Relaxed structures from a DFT study of Ta on Al's site in Ga7AlAs8 (F-43m)

They can include metastable forms and reference structures, such as a clean host or a free molecule. Learned potentials proposed many of the starting structures, and made any amorphous part.

A periodic cell (Al3As32Ga28Ta, net moment 2 μB), relaxed in HSE06:
64
Lattice="0 11.3396 0 -11.3396 0 0 0 0 11.3396" pbc="T T T"
Al -0.006 5.671 0.004
Al -5.665 11.33 0.004
As -7.086 1.407 1.4
As -1.414 1.418 1.413
As -9.929 4.25 1.399
As -4.247 4.253 1.413
As -7.083 7.088 1.412
As -1.407 7.097 1.407
As -9.918 9.922 1.413
As -4.238 9.928 1.406
Ga -8.499 0 2.831
Ga -2.833 0.005 2.832
Ga -11.335 2.837 2.831
Ga -5.667 2.818 2.814
Ga -8.517 5.669 2.813
Ga -2.814 5.673 2.814
Ga -11.33 8.503 2.832
Ga -5.663 8.522 2.813
As -9.94 1.396 4.245
As -7.123 4.213 4.216
As -1.413 4.253 4.247
As -4.218 7.119 4.218
As -7.082 9.922 4.247
As -1.407 9.928 4.238
As -4.252 1.419 4.251
As -9.917 7.083 4.251
Ga -5.668 0 5.666
Ga -8.529 2.807 5.66
Ga -2.815 2.819 5.665
Ga -11.336 5.668 5.666
Ta -5.674 5.662 5.672
Ga -8.518 8.521 5.665
Ga -2.813 8.522 5.663
Al -0.005 11.33 5.665
As -7.083 1.421 7.083
As -1.4 1.408 7.085
As -4.217 4.214 7.121
As -9.915 4.253 7.082
As -7.121 7.119 7.12
As -1.413 7.087 7.082
As -9.928 9.935 7.086
As -4.248 9.923 7.082
Ga -8.499 0.006 8.499
Ga -2.831 0 8.498
Ga -11.33 2.836 8.498
Ga -5.66 2.807 8.528
Ga -8.528 5.677 8.527
Ga -2.815 5.669 8.517
Ga -11.336 8.504 8.499
Ga -5.666 8.521 8.516
As -9.918 1.418 9.918
As -4.245 1.395 9.938
As -1.4 4.249 9.927
As -7.083 4.253 9.914
As -9.939 7.09 9.938
As -4.253 7.084 9.917
As -7.086 9.935 9.927
As -1.414 9.922 9.918
Ga -11.335 0.001 11.335
Ga -8.498 2.837 11.33
Ga -2.832 2.837 11.334
Ga -5.667 5.668 11.336
Ga -8.499 8.504 11.335
Ga -2.833 8.502 11.33

A periodic cell (Al3As32Ga28Ta, charge -1, net moment 3 μB), relaxed in HSE06:
64
Lattice="0 11.3396 0 -11.3396 0 0 0 0 11.3396" pbc="T T T"
Ga -2.835 2.829 -0.001
Al -0.003 5.672 0.001
Al -5.663 11.334 0.002
As -7.085 1.407 1.402
As -1.417 1.413 1.416
As -4.254 4.246 1.415
As -9.93 4.251 1.402
As -7.09 7.082 1.416
As -1.402 7.09 1.402
As -9.921 9.919 1.417
As -4.245 9.934 1.401
Ga -2.838 0 2.838
Ga -5.692 2.834 2.836
Ga 0 2.829 2.834
Ga -8.502 5.644 2.836
Ga -2.806 5.661 2.805
Ga -11.335 8.498 2.837
Ga -5.674 8.53 2.805
Ga -8.507 11.336 2.835
As -4.15 7.185 4.148
As -9.944 1.392 4.241
As -1.402 9.934 4.244
As -4.252 1.425 4.251
As -7.106 4.23 4.273
As -1.416 4.246 4.254
As -9.911 7.085 4.251
As -7.09 9.919 4.254
Ta -5.6 5.734 5.6
Ga -5.668 0.001 5.667
Ga -8.522 2.813 5.655
Ga -2.837 2.834 5.691
Ga -11.334 5.668 5.668
Ga -8.502 8.498 5.692
Ga -2.806 8.53 5.673
Al -0.002 11.334 5.663
As -7.082 1.426 7.082
As -1.403 1.407 7.084
As -4.274 4.229 7.107
As -9.909 4.254 7.081
As -7.105 7.061 7.105
As -1.417 7.082 7.089
As -9.93 9.934 7.084
As -4.254 9.918 7.089
Ga -8.496 0.003 8.495
Ga -11.332 2.84 8.495
Ga -5.656 2.812 8.522
Ga -2.837 5.644 8.502
Ga -8.523 5.68 8.522
Ga -5.692 8.499 8.502
Ga 0 8.501 8.506
Ga -2.835 11.336 8.505
As -9.917 1.419 9.917
As -4.241 1.391 9.943
As -7.082 4.254 9.908
As -1.403 4.251 9.929
As -9.945 7.094 9.943
As -4.251 7.085 9.911
As -7.084 9.933 9.93
As -1.418 9.918 9.921
Ga -8.496 2.84 11.332
Ga -5.669 5.668 11.333
Ga -8.507 8.501 11.338
Ga -2.838 8.498 11.335
Ga -11.336 11.338 11.335

A periodic cell (Al3As32Ga28Ta, charge -2), relaxed in HSE06:
64
Lattice="0 11.3396 0 -11.3396 0 0 0 0 11.3396" pbc="T T T"
Ga -5.662 5.662 0
As -7.076 1.396 1.386
As -1.413 1.416 1.412
As -9.924 4.249 1.387
As -4.255 4.232 1.418
As -7.091 7.075 1.416
As -1.394 7.084 1.393
As -9.914 9.912 1.413
As -4.239 9.934 1.39
Ga -2.836 0.002 2.836
Ga -11.331 2.839 2.828
Ga -5.707 2.815 2.849
Ga -8.509 5.626 2.848
Ga -2.807 5.656 2.806
Ga -11.328 8.488 2.836
Ga -5.665 8.524 2.804
Ga -8.488 11.33 2.829
As -9.924 1.4 4.232
As -4.248 1.407 4.248
As -9.92 7.078 4.248
As -4.173 7.154 4.173
As -1.392 9.934 4.239
As -1.416 4.232 4.253
As -7.074 4.254 4.276
As -7.091 9.908 4.254
Ga -8.508 2.822 5.643
Ta -5.612 5.708 5.61
Ga -2.848 2.814 5.705
Ga -0.001 5.662 5.662
Ga -8.506 8.472 5.704
Ga -2.805 8.524 5.665
Al -11.325 11.336 5.661
Ga -5.662 11.325 5.662
As -7.078 1.411 7.077
As -1.386 1.395 7.076
As -9.92 4.247 7.08
As -4.274 4.254 7.072
As -7.072 7.036 7.069
As -1.415 7.075 7.091
As -9.923 9.938 7.076
As -4.255 9.908 7.091
Ga -8.495 0.003 8.496
Ga -11.326 2.826 8.496
Ga -5.645 2.823 8.505
Ga -2.846 5.626 8.508
Ga -8.511 5.684 8.508
Ga -11.332 8.5 8.488
Ga -5.707 8.471 8.504
Ga -2.831 11.331 8.487
As -9.918 1.407 9.918
As -4.235 1.402 9.923
As -7.08 4.248 9.917
As -1.388 4.249 9.925
As -9.927 7.095 9.927
As -4.248 7.078 9.917
As -7.076 9.938 9.923
As -1.414 9.912 9.913
Ga -8.496 2.826 11.325
Ga -2.831 2.839 11.332
Al -11.328 5.664 11.328
Ga -8.488 8.5 11.333
Ga -2.837 8.487 11.326
Ga -11.337 11.329 11.336
Al -5.662 11.337 11.324

A periodic cell (Al3As32Ga28Ta, charge -2, net moment 2 μB), relaxed in HSE06 with forces of up to 0.13 eV/Å left:
64
Lattice="0 11.3396 0 -11.3396 0 0 0 0 11.3396" pbc="T T T"
Ga -11.335 0.005 0.009
Al -5.657 0.01 0.004
Ga -8.496 2.844 0.012
Ga -2.837 2.829 0.02
Al -11.329 5.683 0.004
Ga -5.668 5.672 0.005
Ga -8.511 8.503 0.02
Ga -2.832 8.507 0.012
As -7.081 1.409 1.417
As -1.412 1.421 1.426
As -9.931 4.259 1.417
As -4.251 4.253 1.425
As -7.087 7.089 1.425
As -1.39 7.095 1.405
As -9.919 9.928 1.426
As -4.245 9.95 1.405
Ga -2.832 0.002 2.849
Ga -0.005 2.829 2.848
Ga -2.794 5.652 2.807
Ga -11.338 8.507 2.849
Ga -5.688 8.546 2.807
Ga -8.511 11.335 2.848
Ga -5.693 2.842 2.857
Ga -8.497 5.647 2.857
As -4.088 7.252 4.099
As -9.934 1.406 4.243
As -4.242 1.429 4.258
As -7.094 4.246 4.307
As -1.41 4.252 4.263
As -9.911 7.097 4.258
As -7.088 9.93 4.263
As -1.391 9.949 4.263
Ta -5.539 5.801 5.556
Al -11.329 0.01 5.673
Ga -5.667 0.009 5.68
Ga -8.524 2.816 5.672
Ga -2.84 2.842 5.707
Ga -11.331 5.673 5.68
Ga -8.498 8.5 5.707
Ga -2.795 8.545 5.702
As -7.081 1.43 7.095
As -1.402 1.409 7.097
As -4.288 4.246 7.109
As -9.909 4.258 7.095
As -7.094 7.051 7.109
As -1.411 7.088 7.101
As -9.93 9.938 7.097
As -4.252 9.929 7.101
Ga -8.496 0.003 8.512
Ga -11.337 2.843 8.512
Ga -5.658 2.816 8.535
Ga -2.84 5.647 8.515
Ga -8.524 5.682 8.535
Ga -5.693 8.5 8.515
Ga -0.006 8.504 8.522
Ga -2.836 11.334 8.522
As -9.912 1.428 9.928
As -4.23 1.406 9.946
As -7.082 4.258 9.921
As -1.402 4.257 9.947
As -9.934 7.11 9.946
As -4.243 7.097 9.927
As -7.082 9.938 9.947
As -1.411 9.928 9.932

A periodic cell (Al3As32Ga28Ta, charge +2), relaxed in DD-RSH-CAM with forces of up to 0.17 eV/Å left:
64
Lattice="0 11.3396 0 -11.3396 0 0 0 0 11.3396" pbc="T T T"
Al -0.006 5.67 0.005
Al -5.666 11.33 0.005
As -7.089 1.411 1.4
As -1.411 1.418 1.409
As -9.924 4.247 1.4
As -4.245 4.253 1.395
As -7.083 7.091 1.394
As -1.415 7.097 1.414
As -9.919 9.926 1.409
As -4.239 9.92 1.414
Ga -8.508 0.006 2.82
Ga -2.821 0.001 2.82
Ga -11.33 2.829 2.82
Ga -5.613 2.788 2.781
Ga -2.797 5.627 2.797
Ga -8.546 5.722 2.782
Ga -11.334 8.514 2.82
Ga -5.71 8.54 2.796
As -9.934 1.403 4.246
As -4.248 1.398 4.248
As -7.112 4.224 4.192
As -1.395 4.253 4.244
As -9.937 7.087 4.248
As -7.084 9.941 4.244
As -1.415 9.92 4.238
As -4.283 7.054 4.283
Ga -2.782 2.789 5.612
Ga -8.547 8.552 5.612
Ga -5.669 0.001 5.668
Ga -8.543 2.792 5.699
Ta -5.713 5.623 5.712
Ga -11.335 5.667 5.668
Ga -2.796 8.54 5.711
Al -0.005 11.329 5.665
As -7.082 1.407 7.083
As -1.401 1.411 7.087
As -4.193 4.226 7.109
As -9.929 4.253 7.083
As -7.11 7.142 7.11
As -1.395 7.091 7.083
As -9.924 9.934 7.088
As -4.245 9.942 7.083
Ga -8.507 0.006 8.506
Ga -2.82 0.006 8.507
Ga -11.33 2.828 8.506
Ga -5.699 2.793 8.543
Ga -8.544 5.637 8.543
Ga -2.783 5.723 8.546
Ga -11.33 8.515 8.507
Ga -5.612 8.552 8.546
As -9.923 1.413 9.921
As -4.247 1.402 9.932
As -1.401 4.248 9.923
As -7.083 4.253 9.928
As -9.934 7.09 9.933
As -4.248 7.087 9.937
As -7.088 9.934 9.923
As -1.409 9.926 9.919
Ga -11.337 0 11.336
Ga -8.507 2.828 11.328
Ga -2.821 2.829 11.329
Ga -5.669 5.667 11.335
Ga -8.507 8.515 11.329
Ga -2.821 8.514 11.333

A periodic cell (Al3As32Ga28Ta, charge +1, net moment 1 μB), relaxed in DD-RSH-CAM:
64
Lattice="0 11.3396 0 -11.3396 0 0 0 0 11.3396" pbc="T T T"
As -7.078 1.403 1.388
As -1.405 1.416 1.409
As -9.933 4.252 1.387
As -4.233 4.259 1.39
As -7.078 7.097 1.393
As -1.399 7.097 1.398
As -9.915 9.93 1.409
As -4.238 9.931 1.403
Ga -8.499 0.009 2.823
Ga -2.824 0.003 2.824
Ga -11.326 2.832 2.821
Ga -5.631 2.81 2.777
Ga -8.524 5.691 2.778
Ga -2.797 5.66 2.793
Ga -11.33 8.511 2.822
Ga -5.676 8.528 2.798
As -9.92 1.414 4.249
As -4.247 1.415 4.241
As -7.094 4.239 4.175
As -1.393 4.262 4.233
As -9.918 7.084 4.237
As -4.245 7.073 4.222
As -7.072 9.936 4.235
As -1.405 9.928 4.239
Ga -2.791 2.815 5.62
Ga -8.516 8.531 5.621
Ga -5.663 0.004 5.663
Ga -8.513 2.821 5.677
Ta -5.685 5.65 5.69
Ga -11.329 5.672 5.663
Ga -2.806 8.524 5.677
Al -11.333 11.336 5.659
As -7.079 1.415 7.081
As -1.4 1.411 7.075
As -4.202 4.223 7.113
As -9.919 4.255 7.082
As -7.12 7.112 7.123
As -1.398 7.093 7.077
As -9.919 9.928 7.074
As -4.24 9.933 7.074
Ga -2.825 0.007 8.498
Ga -11.332 2.835 8.498
Ga -5.675 2.806 8.529
Ga -8.537 5.658 8.54
Ga -2.789 5.69 8.522
Ga -11.328 8.511 8.5
Ga -5.634 8.532 8.519
Ga -8.498 11.338 8.497
As -9.914 1.417 9.909
As -4.245 1.404 9.931
As -7.081 4.252 9.922
As -1.393 4.253 9.931
As -9.936 7.091 9.936
As -4.237 7.089 9.92
As -7.077 9.933 9.924
As -1.406 9.929 9.912
Ga -11.33 0.003 11.33
Ga -8.501 2.832 11.327
Ga -2.819 2.829 11.328
Ga -5.662 5.673 11.328
Al -0.001 5.676 11.338
Ga -8.504 8.514 11.328
Ga -2.82 8.514 11.33
Al -5.657 11.331 11.335

A periodic cell (Al3As32Ga28Ta, net moment 2 μB), relaxed in DD-RSH-CAM:
64
Lattice="0 11.3396 0 -11.3396 0 0 0 0 11.3396" pbc="T T T"
Al -0.006 5.671 0.005
Al -5.665 11.33 0.005
As -7.084 1.405 1.396
As -1.414 1.419 1.412
As -9.931 4.252 1.395
As -4.247 4.254 1.414
As -7.082 7.088 1.413
As -1.404 7.097 1.404
As -9.918 9.922 1.413
As -4.239 9.931 1.403
Ga -8.499 -0.001 2.831
Ga -2.833 0.006 2.832
Ga -11.336 2.837 2.831
Ga -5.665 2.817 2.812
Ga -8.519 5.67 2.812
Ga -2.813 5.674 2.813
Ga -11.329 8.502 2.833
Ga -5.663 8.523 2.812
As -9.943 1.392 4.247
As -7.125 4.212 4.213
As -1.413 4.254 4.247
As -4.218 7.118 4.219
As -7.082 9.922 4.247
As -1.405 9.931 4.238
As -4.253 1.419 4.252
As -9.917 7.083 4.252
Ga -5.668 -0.001 5.667
Ga -8.531 2.805 5.661
Ga -2.813 2.817 5.664
Ga -11.336 5.668 5.667
Ta -5.676 5.659 5.674
Ga -8.519 8.523 5.664
Ga -2.813 8.523 5.663
Al -0.006 11.329 5.664
As -7.082 1.421 7.082
As -1.397 1.405 7.083
As -4.214 4.213 7.123
As -9.915 4.254 7.082
As -7.123 7.122 7.121
As -1.413 7.087 7.082
As -9.931 9.939 7.084
As -4.248 9.923 7.081
Ga -8.499 0.007 8.499
Ga -2.831 -0.001 8.498
Ga -11.329 2.836 8.498
Ga -5.66 2.806 8.53
Ga -8.53 5.676 8.529
Ga -2.813 5.671 8.519
Ga -11.336 8.504 8.499
Ga -5.665 8.523 8.518
As -9.918 1.418 9.918
As -4.247 1.392 9.942
As -7.083 4.254 9.914
As -1.397 4.251 9.929
As -9.943 7.088 9.942
As -4.253 7.083 9.917
As -7.084 9.938 9.93
As -1.413 9.922 9.918
Ga -11.336 0 11.335
Ga -8.499 2.837 11.328
Ga -2.832 2.837 11.335
Ga -5.667 5.668 11.336
Ga -8.499 8.504 11.335
Ga -2.833 8.502 11.329

A periodic cell (Al3As32Ga28Ta, charge -1, net moment 3 μB), relaxed in DD-RSH-CAM:
64
Lattice="0 11.3396 0 -11.3396 0 0 0 0 11.3396" pbc="T T T"
Ga -2.835 2.83 0
Al -0.004 5.671 0.003
Ga -8.507 8.501 -0.001
Al -5.664 11.332 0.003
As -7.083 1.405 1.4
As -1.417 1.413 1.416
As -4.255 4.246 1.415
As -9.932 4.253 1.4
As -7.09 7.082 1.416
As -1.399 7.09 1.399
As -9.921 9.918 1.417
As -4.245 9.936 1.398
Ga -2.839 0.002 2.838
Ga -5.692 2.834 2.836
Ga -0.001 2.829 2.834
Ga -8.502 5.644 2.836
Ga -2.804 5.66 2.803
Ga -11.334 8.497 2.838
Ga -5.676 8.531 2.803
Ga -8.506 11.336 2.835
As -4.145 7.19 4.143
As -9.948 1.388 4.244
As -1.399 9.936 4.245
As -4.252 1.426 4.252
As -7.107 4.229 4.275
As -1.416 4.246 4.255
As -9.909 7.084 4.251
As -7.09 9.919 4.254
Ta -5.595 5.739 5.595
Ga -5.668 0.002 5.668
Ga -8.524 2.812 5.656
Ga -2.837 2.835 5.691
Ga -11.333 5.668 5.668
Ga -8.501 8.499 5.692
Ga -2.804 8.531 5.674
Al -0.004 11.333 5.663
As -7.082 1.427 7.082
As -1.4 1.405 7.081
As -4.276 4.228 7.108
As -9.909 4.254 7.082
As -7.107 7.058 7.107
As -1.417 7.081 7.09
As -9.932 9.936 7.081
As -4.255 9.918 7.089
Ga -8.496 0.003 8.495
Ga -11.331 2.84 8.495
Ga -5.657 2.811 8.524
Ga -2.837 5.644 8.501
Ga -8.525 5.679 8.524
Ga -5.693 8.499 8.501
Ga 0 8.501 8.505
Ga -2.835 11.336 8.504
As -9.917 1.419 9.916
As -4.244 1.387 9.947
As -7.083 4.253 9.907
As -1.4 4.253 9.931
As -9.949 7.09 9.947
As -4.252 7.084 9.909
As -7.082 9.936 9.932
As -1.418 9.918 9.92
Ga -11.336 -0.001 11.334
Ga -8.496 2.84 11.331
Ga -5.669 5.668 11.332
Ga -2.839 8.497 11.333

A periodic cell (Al3As32Ga28Ta, charge -2), relaxed in DD-RSH-CAM:
64
Lattice="0 11.3396 0 -11.3396 0 0 0 0 11.3396" pbc="T T T"
Ga -5.662 5.662 0
As -7.073 1.393 1.383
As -1.413 1.417 1.412
As -4.256 4.232 1.419
As -9.926 4.253 1.384
As -7.091 7.073 1.417
As -1.391 7.08 1.39
As -9.913 9.912 1.413
As -4.241 9.938 1.387
Ga -2.836 0.002 2.836
Ga -11.331 2.839 2.829
Ga -5.706 2.812 2.849
Ga -8.51 5.627 2.849
Ga -2.806 5.654 2.805
Ga -11.328 8.488 2.835
Ga -5.667 8.525 2.803
Ga -8.488 11.33 2.83
As -9.926 1.398 4.234
As -4.248 1.408 4.248
As -9.919 7.079 4.247
As -4.171 7.155 4.171
As -1.389 9.938 4.241
As -1.417 4.232 4.255
As -7.074 4.253 4.275
As -7.092 9.907 4.255
Ga -8.509 2.821 5.644
Ta -5.609 5.71 5.608
Ga -2.848 2.812 5.703
Ga -0.001 5.663 5.662
Ga -8.508 8.472 5.703
Ga -2.803 8.525 5.668
Al -11.324 11.337 5.66
Ga -5.663 11.325 5.662
As -7.077 1.411 7.076
As -1.383 1.393 7.073
As -9.92 4.247 7.079
As -4.273 4.254 7.072
As -7.073 7.037 7.07
As -1.416 7.074 7.091
As -9.925 9.941 7.072
As -4.256 9.907 7.091
Ga -8.496 0.003 8.496
Ga -11.327 2.826 8.497
Ga -5.646 2.821 8.506
Ga -2.847 5.627 8.509
Ga -8.512 5.682 8.51
Ga -11.332 8.499 8.487
Ga -5.706 8.471 8.506
Ga -2.832 11.331 8.487
As -9.918 1.407 9.918
As -4.237 1.4 9.925
As -7.08 4.248 9.917
As -1.385 4.253 9.927
As -9.929 7.093 9.93
As -4.248 7.078 9.917
As -7.072 9.94 9.925
As -1.414 9.912 9.912
Ga -8.497 2.826 11.325
Ga -2.831 2.84 11.332
Al -11.327 5.665 11.327
Ga -8.487 8.499 11.333
Ga -2.837 8.488 11.326
Ga -11.338 11.329 11.336
Al -5.661 11.337 11.323

A periodic cell (Al3As32Ga28Ta, charge -2, net moment 2 μB), relaxed in DD-RSH-CAM:
64
Lattice="0 11.3396 0 -11.3396 0 0 0 0 11.3396" pbc="T T T"
Ga -11.335 0.004 0.009
Al -5.66 0.01 0.005
Ga -8.495 2.844 0.012
Ga -2.84 2.83 0.018
Al -11.329 5.68 0.005
Ga -5.664 5.676 0.003
Ga -8.51 8.5 0.018
Ga -2.836 8.504 0.014
As -7.078 1.408 1.417
As -1.414 1.421 1.429
As -9.932 4.262 1.417
As -4.256 4.25 1.427
As -7.09 7.083 1.427
As -1.388 7.087 1.404
As -9.918 9.926 1.429
As -4.253 9.952 1.404
Ga -2.796 5.646 2.808
Ga -5.694 8.544 2.808
Ga -2.836 0.001 2.852
Ga -5.701 2.849 2.865
Ga -0.004 2.831 2.853
Ga -8.491 5.639 2.865
Ga 0.001 8.504 2.852
Ga -8.509 11.336 2.853
As -4.076 7.264 4.088
As -9.933 1.407 4.254
As -4.243 1.435 4.259
As -7.079 4.261 4.324
As -1.413 4.25 4.27
As -9.905 7.097 4.259
As -7.089 9.927 4.27
As -1.389 9.951 4.27
Ta -5.517 5.822 5.532
Al -11.329 0.01 5.674
Ga -5.664 0.011 5.678
Ga -8.515 2.825 5.67
Ga -2.848 2.849 5.716
Ga -11.329 5.676 5.678
Ga -8.49 8.492 5.715
Ga -2.797 8.543 5.708
As -7.081 1.43 7.095
As -1.401 1.407 7.092
As -9.91 4.259 7.095
As -4.308 4.261 7.094
As -7.079 7.032 7.095
As -1.413 7.083 7.104
As -9.932 9.938 7.092
As -4.257 9.926 7.104
Ga -8.496 0.002 8.511
Ga -11.338 2.844 8.511
Ga -5.656 2.825 8.527
Ga -2.848 5.638 8.507
Ga -8.515 5.683 8.527
Ga -5.701 8.491 8.508
Ga -0.003 8.499 8.521
Ga -2.84 11.336 8.521
As -9.913 1.427 9.928
As -4.242 1.406 9.947
As -7.081 4.259 9.922
As -1.402 4.262 9.949
As -9.934 7.098 9.947
As -4.243 7.097 9.921
As -7.078 9.938 9.948
As -1.415 9.925 9.931
